Calculated properties

With LDA, we obtain for BiGaGeTe4 in R3m (-2% biaxial strain in the (0001) plane) a computed band gap of 0.00 eV. With GW (G₀W₀@PBE), we obtain for tin monoxide (SnO) in Pmn2_1 a computed band gap of 2.02 eV. In experiments on SnO (P4/nmm), the band gap is 0.7 eV (indirect, optical absorption). With HSE06@PBE, we obtain for polar orthorhombic zirconia (+1% biaxial strain in the (100) plane) a computed band gap of 5.74 eV. Experimentally, ZrO2 (phase not stated) has a band gap of 5.8 eV (gate oxide). With GGA-PBEsol, we obtain for calcite-type nickel carbonate (+3% shear strain between [11-20] and [1-100]) a computed band gap of 1.37 eV. With SCAN, we obtain for CoNi3Si4Ti4 in Pm (+1% biaxial strain in the (001) plane) a computed band gap of 0.00 eV. With r2SCAN+rVV10, we obtain for GePb2Sn2 in Imm2 a computed band gap of 0.00 eV. Calculations on GeSSe in Cc (-1% uniaxial strain along [001]) with PW91 yield a computed band gap of 1.93 eV. Calculations on NiW in P4/mmm (+1.6% biaxial strain in the (001) plane) with r²SCAN yield a computed band gap of 0.00 eV. Calculations on Ge2Ni6P in P-62m (at 2 GPa) with LDA yield a computed band gap of 0.00 eV. With GGA-PBEsol, we obtain for GaSbSeTe2 in Imm2 (+1% uniaxial strain along [001]) a computed band gap of 0.00 eV. With HSE06@PBE, we obtain for MoSe4Te4W3 in P3m1 (-3% biaxial strain in the (0001) plane, other dimensions held) a computed band gap of 0.89 eV. Calculations on O6Sr2TiZr in Fm-3m with LAK yield a computed band gap of 3.01 eV.